Be$_{2}$STe$_{3}$Zn$_{2}$ (#160) was studied in r2SCAN+D4, where its average electron effective mass equals 0.21 mₑ.
Within RPA@r2SCAN, I$_{2}$Sr (#194) is found to have a ΔH$_{f}$ of -1.91 eV per atom. When I2Sr (orthorhombic, Pbca) is measured, the formation enthalpy is -568 kJ/mol.